First-principles data

| Crystal | Space group | Method | Interband part of Im ε(ω) at a photon energy of 0.5 eV | Interband part of Im ε(ω) at a photon energy of 0.75 eV | Interband part of Im ε(ω) at a photon energy of 1 eV | Interband part of Im ε(ω) at a photon energy of 1.25 eV | Interband part of Im ε(ω) at a photon energy of 1.5 eV | Interband part of Im ε(ω) at a photon energy of 2 eV |
|---|---|---|---|---|---|---|---|---|
| Fe2IrGa | P4/mmm | DFT-r2SCAN | 50 | 35 | 33 | 38 | 35 | 26 |
| Mg4In3Ga3 | I-43d | DFT-r2SCAN | 211 | 102 | 68 | 66 | 67 | 30 |